ordered Hf0.5Zr0.5Au5Ag2 in Cmmm
functional: r²SCAN
remark: doubtful: it includes the strain energy of another functional's geometry
mixing enthalpy with respect to I4/mmm ZrAu5Ag2 and I4/mmm HfAu5Ag2: 0.107 meV/atom